DFT results

compound  symmetry  case  functional  result
CoZn3O4  Pm  Mg substituting for Zn (site 3 of 3), 1 in 12  HSE06  total spin moment per cell 0.000 μB; highest spin moment of any atom 2.459 μB
rhombohedral ZrC  #160  Zrᵢ× defect, 28-atom cell  rev-vdW-DF2  maximum change in position of a host atom 1.947 angstrom